When an ultrathin sheet of titanium disulfide (lattice fixed to that of ZrS2) is calculated with r2SCAN meta-GGA (remark: doubtful), the softest optical mode frequency at q = 0 (negative if unstable) is -51.87 1/cm. We ran MEAM (force field) on TiAl in P-6m2 (+3% biaxial strain in the (0001) plane) and found that its softest optical mode frequency at q = 0 (negative if unstable) is 240.2 1/cm. When Zr3Au in Pm-3n, #223 (lattice fixed to that of Ta3Au) is calculated with DFT (PBE), the softest optical mode frequency at q = 0 (negative if unstable) is 104.4 1/cm. When Al2NiAg in R3m, #160 is calculated with MACE-MPA-0 (machine-learned potential), the softest optical mode frequency at q = 0 (negative if unstable) is 73.37 1/cm. We ran PET-OMat-S (machine-learned potential) on Au2InSb in P21/m, #11 and found that its softest optical mode frequency at q = 0 (negative if unstable) is 30.19 1/cm. When cubic lithium bismuthide in Fm-3m, #225 is calculated with MACE-MPA-0 (machine-learned potential), the softest optical mode frequency at q = 0 (negative if unstable) is 173.3 1/cm. When NiRuAl5 in R3m, #160 is calculated with PET-OMat-S (machine-learned potential), the softest optical mode frequency at q = 0 (negative if unstable) is 55.17 1/cm. We ran SevenNet-l3i5 (machine-learned potential) on cassiterite (tin dioxide) ((110) biaxial strain, ε∥ = +2.4%, ε⊥ = 0) and found that its softest optical mode frequency at q = 0 (negative if unstable) is 133.7 1/cm.